## BaPbSSe (space group R3m), K substituting for Ba, 1 in 7
DFT-PBE results
energy of substitution: 2.76 eV

## NaLiO (space group P63/mmc, hexagonal), neutral Li vacancy (V_Li), 24-site supercell
DFT-PBE results
mean outward NN displacement Δr around the defect: 0.133 Å
maximum host-atom displacement Δr_max: 0.164 Å

## FeI2 (space group P-3m1, trigonal)
rev-vdW-DF2 results
average DOS within approximately ±0.2 eV of the Fermi level: 1.105 states/eV per atom
mean Fermi velocity ⟨vF⟩: 1.001 10⁵ m/s
spin polarization near EF: -96.82 %
largest local magnetic moment (spin contribution): 3.360 μB
observed: ordered moment = 3.7 μB (CdI2 type, for Fe)

## VTaC2 (11-20) surface (space group R-3m, rhombohedral), t_film = 4.6 Å
PET-MAD-S 1.6 (machine-learned potential) results
surface energy γ: 3.77 J/m²